In2ZnTi2Zr (No. 139) / BEEF-vdW / volume per atom 19.2 Å³ per atom
Si5C (No. 44), under 4.5 GPa / DFT (r2SCAN) / theoretical E_gap 0.00 eV
Ba4Ge3O10 (No. 139), uniaxial [110] strain of -0.75% / DFT (PBEsol) / volume per atom 13.0 Å³ per atom
Ir2LaCa (No. 225) / DFT (PBEsol) / electronic density of states near the Fermi level (within about 0.2 eV) 0.536 states/eV per atom / average electron speed at the Fermi level 6.373 10⁵ m/s / Drude plasma energy ħω_p averaged over directions 5.684 eV / direction-averaged ρλ 11.14 10⁻¹⁶ Ω m²
CuLiTe (No. 216) / PET-OMat-S (machine-learned potential) / bulk modulus B0 47 GPa
BeLiAs (No. 129) / DFT (PBEsol) / formation enthalpy -0.49 eV per atom
Ag2HgSiO4 (Pmn21) / DFT (r2SCAN) / mass density 7.387 g/cc / mean nearest-neighbour distance 1.867 Å / lattice constant a 6.470 Å / cell parameter along the b axis 6.421 Å / c-axis length 5.502 Å / average distance from the O site to its first coordination shell 1.640 Å
Al5InP6 (No. 21) / GFN1-xTB (tight binding) / shear modulus (VRH average) 33.16 GPa / Young's modulus E in the Hill approximation 85.88 GPa / νH 0.295 / Vickers hardness HV from an empirical formula 5.007 GPa / isotropic aggregate VP 6.497 km s⁻¹ / S-wave velocity of the polycrystalline material 3.503 km s⁻¹